When ruthenium as a solute on the (111) face of cubic Cu in Fm-3m (unreconstructed, with the B step (close-packed, with a triangular microfacet), on the vicinal (332) surface with terraces 11.7 Å wide, one Ru per 7.6 Å of step, with Ru as an adatom on the terrace, in an fcc hollow) is calculated with DFT (PBEsol), the height h above the ideal (unrelaxed) terrace is 1.74 Å and the minimum Ru-Cu distance is 2.37 Å. When Co on Si's site in 4H-SiC in P63mc (on the 2b site with 4 C neighbours at a mean 1.89 Å) is calculated with r2SCAN with HSE06 band edges (remark: such peaks were too low in GaN; this method missed its lab check on levels), the emission maximum assuming radiative hole capture by a center of charge -1 is 1.44 eV. We ran PBE0-D3(BJ) on gaseous AlH2I and found that its dipole moment (magnitude) is 1.02 D, its energy of the highest occupied molecular orbital (HOMO) is -7.69 eV, its calculated ΔE_HOMO-LUMO is 5.80 eV, its zero-point energy (ZPE) is 36.2 kJ mol⁻¹ and its molar entropy in the standard state at 298 K is 273 J/(mol K). When the reaction Mo(PhEt)2 → C16H19Mo* + H* (by C-H scission; Mo(PhEt)2 = bis(ethylbenzene)molybdenum) on clean Pt(111) (1.07 nm² cell, gas at 10 Pa) is calculated with transition-state theory on r2SCAN+rVV10 (remark: this method missed its lab check on sticking probabilities; a structure isn't fully relaxed; crowded by its periodic images; its electronic state is in doubt; with estimated vibrations), the log10 of the reactive sticking probability at 250 °C is 0.0. When one CO2 molecule in amorphous phase of SiO₂ (at one cell's lowest site, centred 2.8 Å from the nearest atom of the undisturbed glass, closest contact C to O 2.84 Å, at rest) is calculated with r2SCAN+rVV10 (remark: a learned potential made the glass), the 7th highest harmonic frequency from the guest-only partial Hessian is 70 cm⁻¹, the 8th highest harmonic frequency from the guest-only partial Hessian is 50 cm⁻¹ and the 9th highest harmonic frequency from the guest-only partial Hessian is 40 cm⁻¹. We ran r2SCAN+rVV10 on wurtzite AlN with In on 25% of the cation sites, with the dopants filling whole columns along c (stress-free, Al36In12N48 cell, lowest unconstrained path found for polarization reversal in 48 formula units) and found that its volume per cation at the transition state is 23.49 Å^3, its transition-state c/a ratio is 1.622 and its calculated band-gap energy (at the transition state) is 2.7 eV. We ran r2SCAN+rVV10 on an individual Mn atom on an uncovered AlN(10-10) substrate (unreacted with the surface) (remark: this method missed its lab check) and found that its energy required to remove the adatom from the surface to vacuum as a free atom is 2.27 eV. When gaseous Pt(allyl)2 is calculated with PBE0-D3(BJ), the smallest Pt-C interatomic distance, central atom to ligand is 2.100 Å, the r_max(Pt–C), central atom to ligand is 2.153 Å, the partial charge on the central Pt from IAO population analysis is 0.67 e and the q(Pt) of the central atom from Bader analysis is 0.31 e.